DFT results

HSE06 with r2SCAN's spin-orbit shift predicts that the MgI2/WSSe vdW heterojunction has a calculated lower sheet's gap of 1.90 eV and a calculated upper sheet's gap of 4.25 eV.

HSE06 with r2SCAN's spin-orbit shift predicts that the GaGeTe/phosphorene vdW heterojunction has a calculated lower sheet's gap of 1.55 eV and a calculated upper sheet's gap of 1.58 eV.

HSE06 with r2SCAN's spin-orbit shift predicts that GeI2 on MoSe2 has a calculated lower sheet's gap of 1.79 eV and a calculated upper sheet's gap of 2.66 eV.

HSE06 with r2SCAN's spin-orbit shift gives the MoS2/GeH vdW heterojunction a calculated lower sheet's gap of 1.95 eV and a calculated upper sheet's gap of 2.07 eV.

HSE06 with r2SCAN's spin-orbit shift predicts that the GaS/GeSe vdW heterojunction has a calculated lower sheet's gap of 1.82 eV and a calculated upper sheet's gap of 3.30 eV.

HSE06 with r2SCAN's spin-orbit shift gives the ZrS3/In2Se3-tet vdW heterojunction a calculated lower sheet's gap of 1.50 eV and a calculated upper sheet's gap of 2.01 eV.

HSE06 with r2SCAN's spin-orbit shift predicts that the ZrSSe/MoSSe vdW heterojunction has a calculated lower sheet's gap of 1.94 eV and a calculated upper sheet's gap of 1.38 eV.

HSE06 with r2SCAN's spin-orbit shift gives the In2Se3-tet/PtSeS vdW heterojunction a calculated lower sheet's gap of 2.11 eV and a calculated upper sheet's gap of 1.50 eV.

HSE06 with r2SCAN's spin-orbit shift gives the PtSeS/MoTe2 vdW heterojunction a calculated lower sheet's gap of 1.37 eV and a calculated upper sheet's gap of 2.11 eV.

HSE06 with r2SCAN's spin-orbit shift predicts that the MoSi2N4/W0.25Mo0.75S2 vdW heterojunction has a calculated lower sheet's gap of 2.06 eV and a calculated upper sheet's gap of 2.40 eV.

HSE06 with r2SCAN's spin-orbit shift gives LaOI on WTeS a calculated lower sheet's gap of 1.65 eV and a calculated upper sheet's gap of 4.50 eV.

HSE06 with r2SCAN's spin-orbit shift predicts that the SrFI/HfSe3 vdW heterojunction has a calculated lower sheet's gap of 1.05 eV and a calculated upper sheet's gap of 5.42 eV.

HSE06 with r2SCAN's spin-orbit shift predicts that the SrFI/GaTe vdW heterojunction has a calculated lower sheet's gap of 2.11 eV and a calculated upper sheet's gap of 5.42 eV.

HSE06 with r2SCAN's spin-orbit shift gives ZrS3 on SnSe2 a calculated lower sheet's gap of 1.45 eV and a calculated upper sheet's gap of 2.01 eV.

HSE06 with r2SCAN's spin-orbit shift predicts that the CF/HfNI vdW heterojunction has a calculated lower sheet's gap of 1.37 eV and a calculated upper sheet's gap of 4.91 eV.

HSE06 with r2SCAN's spin-orbit shift predicts that the In2Se3-oct/WS2 vdW heterojunction has a calculated lower sheet's gap of 2.04 eV and a calculated upper sheet's gap of 1.50 eV.

HSE06 with r2SCAN's spin-orbit shift gives the SnSb2Te4/PtSeTe vdW heterojunction a calculated lower sheet's gap of 1.13 eV and a calculated upper sheet's gap of 0.585 eV.

HSE06 with r2SCAN's spin-orbit shift gives the ScOBr/MoSSe vdW heterojunction a calculated lower sheet's gap of 1.94 eV and a calculated upper sheet's gap of 4.83 eV.

HSE06 with r2SCAN's spin-orbit shift gives the WSeS/W0.5Mo0.5S2 vdW heterojunction a calculated lower sheet's gap of 2.05 eV and a calculated upper sheet's gap of 1.90 eV.

HSE06 with r2SCAN's spin-orbit shift gives the CH/WSe2 vdW heterojunction a calculated lower sheet's gap of 1.72 eV and a calculated upper sheet's gap of 4.32 eV.

HSE06 with r2SCAN's spin-orbit shift gives InSe on MoS2 a calculated lower sheet's gap of 2.07 eV and a calculated upper sheet's gap of 2.39 eV.

HSE06 with r2SCAN's spin-orbit shift predicts that the Ca(OH)2/ZrS2 vdW heterojunction has a calculated lower sheet's gap of 1.98 eV and a calculated upper sheet's gap of 5.13 eV.

HSE06 with r2SCAN's spin-orbit shift gives LaOCl on MoTeS a calculated lower sheet's gap of 1.49 eV and a calculated upper sheet's gap of 5.90 eV.

HSE06 with r2SCAN's spin-orbit shift gives the SrFI/HfSSe vdW heterojunction a calculated lower sheet's gap of 1.41 eV and a calculated upper sheet's gap of 5.42 eV.